Calculated properties

When sulfur interstitial migration in hexagonal TaN (P-62m, #189) (S on the N site with that atom kicked out in the ground state, along the fastest diffusion direction, [001]) is calculated with r2SCAN+rVV10 + harmonic transition-state theory on rescaled r2SCAN geometries and vibrations (remark: not checked against measurements; the small cell strains the interstitial, raising its energy; the small cell strains the saddle, raising its energy; one saddle of the network is mostly a move of host atoms, with an assumed prefactor; a lower path may have been missed; most of the impurity would be trapped at vacancies, so a measured diffusivity would be lower), the log10 diffusivity (m²/s, T = 100 °C) is -70.7, the log10 diffusivity (m²/s, T = 400 °C) is -42.4, the log10 diffusivity (m²/s, T = 800 °C) is -29.3, the apparent activation energy of the diffusion coefficient at 400 °C is 4.69 eV and the log10 D<sub>0</sub> (D<sub>0</sub> in m²/s, T = 400 °C) is -7.3.